compound & space group & case & functional & result \\
\hline
ordered Mg$_{0.75}$Cd$_{0.25}$Te & P$\bar{4}$3m & F interstitial defect (F$_{\mathrm{i}}$), ordered phase of the alloy & DD-RSH-CAM & closest fluorine–magnesium distance, charge state +1 1.89 Å; closest fluorine–magnesium distance, charge state -1 2.05 Å \\
ordered Mg$_{0.125}$Zn$_{0.875}$Se & F$\bar{4}$3m & F interstitial defect (F$_{\mathrm{i}}$), ordered phase of the alloy & r²SCAN & closest fluorine–magnesium distance, charge state +1 1.94 Å \\